Calculated properties

Compound & Case & Theory & Remark & Result \\
\hline
hydroxylated monoclinic ZrO2(-111), with 4.5 bridging OH per nm² & C atom (in C9H24N3Zr; bonded to 3 H and C; one of 3 alike) of the adsorbed product of the step O-H* + Zr(NEtMe)4 → O-Zr(NEtMe)3* + HNEtMe, coverage 0.75 per nm² & PBEsol ΔSCF on r²SCAN+rVV10 geometries & its lab check passed, but had no case like this; the product may have lower forms & C 1s BE (vs. E$_{vac}$ of the adsorbate-free surface, one-point calibration to experiment) 289.23 eV \\
clean W(110) surface & C atom (bonded to 3 H and C) of intact adsorbed EtCOOH, adsorption density 0.88 nm⁻² & RPBE ΔSCF on r²SCAN+rVV10 geometries & its lab check passed, but had no case like this & C 1s core-level binding energy relative to E$_{F}$ (calibrated against one experimental peak) 284.62 eV \\
clean Ir(111) surface & C atom (in C2H6N; bonded to 3 H and N; one of 2 alike) of the adsorbed product of the step Hf(NMe2)4 → Hf(NMe2)3* + NMe2*, adsorption density 0.98 nm⁻² & r²SCAN ΔSCF on r²SCAN+rVV10 geometries & its lab check passed, but had no case like this; the product may have lower forms & C 1s core-level binding energy relative to E$_{F}$ (calibrated against one experimental peak) 285.09 eV \\
silanol-terminated SiO$_{2}$ (α-cristobalite, (101) face) with 4.9 single ≡Si–OH sites per nm² & C atom (in C6H17HfN2O; bonded to 3 H and C; one of 2 alike) of the adsorbed product of the step O-Hf(NEtMe)3* + H2O → O-Hf(NEtMe)2(OH)* + HNEtMe (earlier: Hf(NEtMe)4 binds at O-H and loses NEtMe as HNEtMe), adsorption density 0.61 nm⁻² & PBEsol ΔSCF on r²SCAN+rVV10 geometries & its lab check passed, but had no case like this; the product may have lower forms & C 1s BE (vs. E$_{vac}$ of the adsorbate-free surface, one-point calibration to experiment) 289.68 eV \\